Calculated properties

FeCo2Pd6 in C2/m | HSE | calculated energy band gap 0.00 eV